Computed values

DFT-r2SCAN run on AcKO2 in P63/mmc finished: static dielectric constant = 16.2